First-principles data

Calculations on the reaction Co(tmeda)Cl2(g) + 2/3 Al(CH3)3(g) → Co(s) + 2/3 AlCl3(g) + CH3N(CH3)CHCHN(CH3)CH3(g) + 2 CH4(g) (tmeda: tetramethylethylenediamine) with RPBE//rev-vdW-DF2 (remark: this method missed its lab check, putting depositions too far uphill) yield a ΔEel for the reaction of -1.95 eV, a Gibbs reaction energy at 200 °C, all gases at 1 bar each of -3.24 eV, a Gibbs reaction energy at 300 °C, all gases at 1 bar each of -3.48 eV and a Gibbs reaction energy at 400 °C, all gases at 1 bar each of -3.71 eV.
Calculations on the reaction MoF6(g) + 3/2 SiHCl3(g) + 3/2 H2(g) → Mo(s) + 3/2 SiF4(g) + 9/2 HCl(g) with optB88-vdW//rev-vdW-DF2 (remark: this method missed its lab check, putting depositions too far uphill) yield a ΔEel for the reaction of -2.42 eV, a Gibbs reaction energy at 200 °C, all gases at 1 bar each of -3.71 eV, a Gibbs reaction energy at 300 °C, all gases at 1 bar each of -3.97 eV and a Gibbs reaction energy at 400 °C, all gases at 1 bar each of -4.24 eV.
Calculations on the reaction W(C6H6)2(g) + 18 CH3CH(CH3)OH(g) → W(s) + 18 CH3C(CH3)O(g) + 12 CH4(g) with optB88-vdW//rev-vdW-DF2 (remark: this method missed its lab check, putting depositions too far uphill) yield a ΔEel for the reaction of -2.72 eV, a Gibbs reaction energy at 200 °C, all gases at 1 bar each of -13.72 eV, a Gibbs reaction energy at 300 °C, all gases at 1 bar each of -15.66 eV and a Gibbs reaction energy at 400 °C, all gases at 1 bar each of -17.59 eV.
Calculations on the reaction Ru(acac)2(CO)2(g) + 2 Al(CH3)3(g) → Ru(s) + 2 Al(acac)(CH3)2(g) + CH3CCH(g) + HCHO(g) + 1/2 O2(g) (acac: acetylacetonate) with RPBE//rev-vdW-DF2 (remark: this method missed its lab check, putting depositions too far uphill) yield a ΔEel for the reaction of 0.61 eV, a Gibbs reaction energy at 200 °C, all gases at 1 bar each of -0.32 eV, a Gibbs reaction energy at 300 °C, all gases at 1 bar each of -0.50 eV and a Gibbs reaction energy at 400 °C, all gases at 1 bar each of -0.68 eV.
With optB88-vdW//rev-vdW-DF2, we obtain for the reaction 3/4 Pt(s) + N2O(g) → 1/4 Pt3O4(s) + N2(g) (remark: not checked against measurements) a ΔEel for the reaction of -1.43 eV, a Gibbs reaction energy at 200 °C, all gases at 1 bar each of -1.39 eV, a Gibbs reaction energy at 300 °C, all gases at 1 bar each of -1.37 eV and a Gibbs reaction energy at 400 °C, all gases at 1 bar each of -1.36 eV.
With r2SCAN+rVV10//rev-vdW-DF2, we obtain for the reaction Rh(acac)(CO)2(g) → Rh(s) + CH2C(OH)CHCO(g) + 1/2 C2H2(g) + 2 CO(g) + H2(g) (acac: acetylacetonate) (remark: this method missed its lab check, putting depositions too far uphill) a ΔEel for the reaction of 5.44 eV, a Gibbs reaction energy at 200 °C, all gases at 1 bar each of 2.56 eV, a Gibbs reaction energy at 300 °C, all gases at 1 bar each of 2.04 eV and a Gibbs reaction energy at 400 °C, all gases at 1 bar each of 1.53 eV.
Calculations on the reaction MoF5(g) + H2(g) + NH3(g) → MoN(s) + 5 HF(g) with rev-vdW-DF2 (remark: this method missed its lab check, putting depositions too far uphill) yield a ΔEel for the reaction of 0.32 eV, a Gibbs reaction energy at 200 °C, all gases at 1 bar each of -0.73 eV, a Gibbs reaction energy at 300 °C, all gases at 1 bar each of -0.96 eV and a Gibbs reaction energy at 400 °C, all gases at 1 bar each of -1.18 eV.
Calculations on the reaction Cu(acac)2(g) + O3(g) → Cu(s) + Hacac(g) + CH3C(O)CHO(g) + CH2CO(g) + O2(g) (Hacac: acetylacetone (enol), acac: acetylacetonate) with RPBE//rev-vdW-DF2 (remark: this method missed its lab check, putting depositions too far uphill) yield a ΔEel for the reaction of -1.84 eV, a Gibbs reaction energy at 200 °C, all gases at 1 bar each of -3.70 eV, a Gibbs reaction energy at 300 °C, all gases at 1 bar each of -4.05 eV and a Gibbs reaction energy at 400 °C, all gases at 1 bar each of -4.39 eV.
With RPBE//rev-vdW-DF2, we obtain for the reaction 1/7 Mo5Si3(s) + SiH4(g) → 5/7 MoSi2(s) + 2 H2(g) (remark: not checked against measurements) a ΔEel for the reaction of -0.56 eV, a Gibbs reaction energy at 200 °C, all gases at 1 bar each of -1.04 eV, a Gibbs reaction energy at 300 °C, all gases at 1 bar each of -1.13 eV and a Gibbs reaction energy at 400 °C, all gases at 1 bar each of -1.23 eV.
Calculations on the reaction Pt(acac)2(g) + Si2H6(g) → Pt(s) + 2 SiH3OC(CH3)(CHC(CH3)(O))(g) (acac: acetylacetonate) with optB88-vdW//rev-vdW-DF2 (remark: this method missed its lab check, putting depositions too far uphill) yield a ΔEel for the reaction of -2.04 eV, a Gibbs reaction energy at 200 °C, all gases at 1 bar each of -2.10 eV, a Gibbs reaction energy at 300 °C, all gases at 1 bar each of -2.12 eV and a Gibbs reaction energy at 400 °C, all gases at 1 bar each of -2.14 eV.
Calculations on the reaction 9/2 [Cu(iPr-amd)]2(g) + 9 [Al(CH3)2Cl]2(g) → Cu9Al4(s) + 9 Al(iPr-amd)Cl2(g) + 5 Al(CH3)3(g) + 21 CH3(g) (iPr-amd: N,N'-diisopropylacetamidinate) with optB88-vdW//rev-vdW-DF2 (remark: this method missed its lab check, putting depositions too far uphill) yield a ΔEel for the reaction of 29.10 eV, a Gibbs reaction energy at 200 °C, all gases at 1 bar each of 10.96 eV, a Gibbs reaction energy at 300 °C, all gases at 1 bar each of 7.65 eV and a Gibbs reaction energy at 400 °C, all gases at 1 bar each of 4.38 eV.
With rev-vdW-DF2, we obtain for the reaction Hf(N(CH3)2)4(g) + SiH3Cl(g) → HfSi(s) + 4 CH3NCH2(g) + 3 H2(g) + HCl(g) (remark: this method missed its lab check, putting depositions too far uphill) a ΔEel for the reaction of 5.63 eV, a Gibbs reaction energy at 200 °C, all gases at 1 bar each of 1.11 eV, a Gibbs reaction energy at 300 °C, all gases at 1 bar each of 0.31 eV and a Gibbs reaction energy at 400 °C, all gases at 1 bar each of -0.49 eV.
With RPBE//rev-vdW-DF2, we obtain for the reaction 6 [AlH(CH3)2]2(g) + 1/2 [ScCl3]2(g) → Al3Sc(s) + 6 Al(CH3)3(g) + 3 Al(CH3)2Cl(g) + 6 H2(g) (remark: this method missed its lab check, putting depositions too far uphill) a ΔEel for the reaction of 3.17 eV, a Gibbs reaction energy at 200 °C, all gases at 1 bar each of -2.97 eV, a Gibbs reaction energy at 300 °C, all gases at 1 bar each of -4.15 eV and a Gibbs reaction energy at 400 °C, all gases at 1 bar each of -5.32 eV.
With optB88-vdW//rev-vdW-DF2, we obtain for the reaction Ni(iPr-amd)2(g) + 5/2 [AlH(CH3)2]2(g) → NiAl3(s) + 2 Al(iPr-amd)(CH3)2(g) + CH3(g) + 5 CH4(g) (iPr-amd: N,N'-diisopropylacetamidinate) (remark: this method missed its lab check, putting depositions too far uphill) a ΔEel for the reaction of -5.40 eV, a Gibbs reaction energy at 200 °C, all gases at 1 bar each of -7.61 eV, a Gibbs reaction energy at 300 °C, all gases at 1 bar each of -8.11 eV and a Gibbs reaction energy at 400 °C, all gases at 1 bar each of -8.58 eV.
Calculations on the reaction 1/2 [ScBr3]2(g) + 15/2 SiH2I2(g) → ScSi(s) + 5 SiHI3(g) + 3/2 SiBr2(g) + 5 H2(g) with optB88-vdW//rev-vdW-DF2 (remark: this method missed its lab check, putting depositions too far uphill) yield a ΔEel for the reaction of 3.26 eV, a Gibbs reaction energy at 200 °C, all gases at 1 bar each of 1.38 eV, a Gibbs reaction energy at 300 °C, all gases at 1 bar each of 1.03 eV and a Gibbs reaction energy at 400 °C, all gases at 1 bar each of 0.67 eV.
With RPBE//rev-vdW-DF2, we obtain for the reaction Ti(C6H6)2(g) + 2/3 Si3H8(g) → TiSi2(s) + C6H6(g) + 3 C2H2(g) + 8/3 H2(g) (remark: this method missed its lab check, putting depositions too far uphill) a ΔEel for the reaction of 4.46 eV, a Gibbs reaction energy at 200 °C, all gases at 1 bar each of 0.84 eV, a Gibbs reaction energy at 300 °C, all gases at 1 bar each of 0.16 eV and a Gibbs reaction energy at 400 °C, all gases at 1 bar each of -0.53 eV.
Calculations on the reaction MoH2Cp2(g) + 2 SiH4(g) → MoSi2(s) + CpH(g) + 3/2 C2H4(g) + C2H2(g) + 3 H2(g) with RPBE//rev-vdW-DF2 (remark: this method missed its lab check, putting depositions too far uphill) yield a ΔEel for the reaction of 0.16 eV, a Gibbs reaction energy at 200 °C, all gases at 1 bar each of -2.18 eV, a Gibbs reaction energy at 300 °C, all gases at 1 bar each of -2.67 eV and a Gibbs reaction energy at 400 °C, all gases at 1 bar each of -3.16 eV.
With rev-vdW-DF2, we obtain for the reaction IrCp(CO)2(g) + 1/2 H2(g) → Ir(s) + CpH(g) + 2 CO(g) (remark: this method missed its lab check, putting depositions too far uphill) a ΔEel for the reaction of 1.17 eV, a Gibbs reaction energy at 200 °C, all gases at 1 bar each of 0.04 eV, a Gibbs reaction energy at 300 °C, all gases at 1 bar each of -0.18 eV and a Gibbs reaction energy at 400 °C, all gases at 1 bar each of -0.40 eV.
With rev-vdW-DF2, we obtain for the reaction Cu(P(CH3)3)(acac)(g) + 3 Al(C2H5)3(g) → CuAl2(s) + Al(C2H5)2(acac)(g) + P(CH3)3(g) + 7/2 C2H4(g) + 7/2 C2H6(g) (acac: acetylacetonate) (remark: this method missed its lab check, putting depositions too far uphill) a ΔEel for the reaction of -2.40 eV, a Gibbs reaction energy at 200 °C, all gases at 1 bar each of -5.33 eV, a Gibbs reaction energy at 300 °C, all gases at 1 bar each of -5.90 eV and a Gibbs reaction energy at 400 °C, all gases at 1 bar each of -6.45 eV.
Calculations on the reaction RuF₅(g) + 4 AlH(CH₃)₂(g) → RuAl(s) + 2 Al(CH₃)₂F(g) + AlF₃(g) + 4 CH₄(g) with RPBE//rev-vdW-DF2 (remark: this method missed its lab check, putting depositions too far uphill) yield a ΔEel for the reaction of -16.12 eV, a Gibbs reaction energy at 200 °C, all gases at 1 bar each of -16.14 eV, a Gibbs reaction energy at 300 °C, all gases at 1 bar each of -16.23 eV and a Gibbs reaction energy at 400 °C, all gases at 1 bar each of -16.31 eV.
With rev-vdW-DF2, we obtain for the reaction Cu(acac)2(g) + 3/2 [AlI3]2(g) + 5/2 H2(g) → CuAl(s) + 2 Al(acac)I2(g) + 5 HI(g) (acac: acetylacetonate) (remark: this method missed its lab check, putting depositions too far uphill) a ΔEel for the reaction of 0.18 eV, a Gibbs reaction energy at 200 °C, all gases at 1 bar each of -1.36 eV, a Gibbs reaction energy at 300 °C, all gases at 1 bar each of -1.64 eV and a Gibbs reaction energy at 400 °C, all gases at 1 bar each of -1.92 eV.
Calculations on the reaction Ni(CH₂CHCH₂)₂(g) + 4 SiH₂I₂(g) → NiSi₂(s) + 2 SiI₄(g) + 2 CH₃CHCH₂(g) + 3 H₂(g), per Ni(CH₂CHCH₂)₂ consumed with r2SCAN+rVV10//rev-vdW-DF2 (remark: this method missed its lab check, putting depositions too far uphill) yield a ΔEel for the reaction of -3.06 eV, a Gibbs reaction energy at 200 °C, all gases at 1 bar each of -3.84 eV, a Gibbs reaction energy at 300 °C, all gases at 1 bar each of -4.02 eV and a Gibbs reaction energy at 400 °C, all gases at 1 bar each of -4.20 eV.
With rev-vdW-DF2, we obtain for the reaction [Al(N(CH3)2)3]2(g) + 1/2 [RhCl(CO)2]2(g) → RhAl(s) + Al(N(CH3)2)2Cl(g) + 4 CH3NCH2(g) + 2 CO(g) + 2 H2(g) (remark: this method missed its lab check, putting depositions too far uphill) a ΔEel for the reaction of 6.08 eV, a Gibbs reaction energy at 200 °C, all gases at 1 bar each of -0.38 eV, a Gibbs reaction energy at 300 °C, all gases at 1 bar each of -1.55 eV and a Gibbs reaction energy at 400 °C, all gases at 1 bar each of -2.70 eV.